DFT results

In the lab, Cu3P (P63cm) shows a formation enthalpy of -151 kJ/mol (hexagonal, 298 K). At the PET-OMAD-S (machine-learned potential) level, hexagonal Cu3P shows a formation energy of -0.06 eV/atom.
At the PBEsol level, the neutral V_Mg defect in tetragonal Pt2LaMg2 [P4/mmm, tetragonal] (30-atom supercell, elemental reference states) shows a formation energy of 1.58 eV.
At the HSE06 level, the Sr_K defect (site 1 of 2) in monoclinic ZrPbK2Se4 [P2/m, monoclinic] (on 1 of 8 sublattice sites) (remark: doubtful: it includes the strain energy of another functional's geometry) shows a substitution energy of -0.32 eV.
At the r²SCAN level, orthorhombic ZrPdCoSi2 [F222, orthorhombic] shows a density of states within about 0.4 eV of the Fermi level of 0.597 states/eV per atom, a shear modulus (Hill average) of 90.48 GPa, a Young's modulus (Hill average) of 233.4 GPa, an energy of mixing from Co2ZrSi2 and Pd2ZrSi2 in the I4/mmm structure of 72.55 meV/atom, a Poisson's ratio (Hill average) of 0.290 and a longitudinal speed of sound in a polycrystal of 6.534 km/s.
According to r2SCAN+rVV10, a nanosheet of hexagonal MnS2 [P63mc, hexagonal] (2-layer stack) has an electron affinity of 5.55 eV.
At the OFR2 level, Cd substituting for Al in B2 CoAl [Pm-3m] (1 in 16) shows a density of states within about 0.4 eV of the Fermi level of 0.449 states/eV per atom.
At the LDA (VWN) level, hexagonal Sn2Al3PtSr3 [P-62m, hexagonal] shows a density of states within about 0.4 eV of the Fermi level of 0.462 states/eV per atom.
At the AK13 level, monoclinic Cd2BaRb2Se4 [C2/m, monoclinic] (remark: doubtful) shows a hole mass (harmonic mean over directions) of 1.598 m_e.
According to PBEsol, monoclinic Hf8C2N3 [C2/m, monoclinic] has a formation energy of -1.19 eV/atom.
According to r2SCAN+SOC, Au substituting for Pt in Zr4PtGa3 [Pmm2] (1 in 4) (remark: doubtful: it includes the strain energy of another functional's geometry) has a substitution energy of 1.03 eV.
At the HSE06 level, a (100)-oriented surface of orthorhombic ZnCd2S2Te [Imm2, orthorhombic] (6.2 Å slab) (remark: doubtful: the cells may differ in a second way, such as a distortion that only some of them made, so their differences needn't come from the stated change) shows a theoretical smallest direct gap of 2.341 eV.
According to PBEsol, orthorhombic Sr10TeSSe8 [Cmmm, orthorhombic] has a formation energy of -2.03 eV/atom.
According to HSE06, a (100)-oriented surface of monoclinic CuScSSe [C2/m, monoclinic] (12.4 Å slab) has a surface energy of 0.32 J/m2.
At the HSE06 level, a neutral Cd vacancy (site 3 of 4) in Cd4ZnSeTe4 [Cm] (30-atom cell) (remark: doubtful: the moment doesn't fit the electron count, so bands are partly filled on this k-mesh) shows a theoretical widest gap near the Fermi level of 1.362 eV, a theoretical gap between filled and empty levels of 0.000 eV, a net spin moment of the cell of 1 μB and a largest spin moment on one atom of 0.276 μB.
At the SCAN+rVV10 level, a (110)-oriented surface of tetragonal ZnYMgCa [P4mm, tetragonal] (12.6 Å slab) (remark: doubtful: it includes the strain energy of another functional's geometry) shows a surface energy of 0.96 J/m2.
At the r²SCAN level, a (11-20)-oriented surface of rhombohedral ScKSe2 [R-3m, rhombohedral] (3.9 Å slab) shows a theoretical smallest direct gap of 2.775 eV.
At the PBEsol level, a (110)-oriented surface of orthorhombic Ga2InAs3 [C2221, orthorhombic] (16.5 Å slab) shows an electron affinity of 3.90 eV.
At the r²SCAN level, the Ni_In defect in TlSe-type GaInTe2 (on 1 of 8 sublattice sites) (remark: doubtful: the cell's symmetry or starting geometry may have kept it from a lower structure) shows a substitution energy of 2.77 eV.
According to HSEsol, cubic RuCo3V4 [Im-3m, cubic] (remark: doubtful: the cells may be in different spin or electronic states, so their differences needn't come from the stated change) has an energy of mixing from VRu and VCo in the Pm-3m structure of -14.45 meV/atom.
At the HISS level, RuCoNi2Si8 [I4/mmm] shows a density of states within about 0.4 eV of the Fermi level of 0.195 states/eV per atom.
According to HSE06+D3, a nanosheet of tetragonal PH4I [P4/nmm, tetragonal] (2-layer stack) has a theoretical smallest direct gap of 4.216 eV.
At the PBEsol level, the (10-10) surface of MgScCu2 [P63/mmc] (3.8 Å film) shows a work function of 3.47 eV.
At the HSE03 level, a (010)-oriented surface of monoclinic Ga4BNP4 [Cm, monoclinic] (5.4 Å slab) shows a theoretical smallest direct gap of 1.113 eV.
According to r²SCAN, the neutral V_Ge defect in hexagonal Pt6LaGe3Si [P-6m2, hexagonal] (33 atoms/cell) has a mean outward shift of the defect site's first shell of neighbours of 0.014 Å and a largest shift of a host atom of 0.228 Å.